Computed values

tetragonal Sr2TiPd3As4 [P-4m2], neutral Sr(Ti) defect, 40-atom simulation cell by LDA → electronic density of states near the Fermi level (within about 0.4 eV) 0.372 states/eV per atom
Cu8Sb [I4/mmm], (100) surface, 7.8 Å film by r²SCAN+SOC → surface energy γ 1.36 J m⁻²
rhombohedral YPt2Pd3 (0001) [R-3m], film thickness 21.1 Å by r²SCAN+SOC (remark: doubtful: it includes the strain energy of another functional's geometry) → surface energy γ 1.50 J m⁻²
monoclinic Mn2Ag2AsS6 (110) [C2/m], film thickness 10.1 Å by r²SCAN (remark: not the ground state) → net magnetization 0.63 μ_B/atom